Mn2Fe2PdZn (P4/nmm, #129) by r2SCAN meta-GGA -> lead of parallel spins with both orders on one structure -183.0 meV per magnetic atom, change of the lead of parallel spins for each 1% more volume 4.20 meV per magnetic atom, size of the moments with parallel spins over that in the opposed order 0.99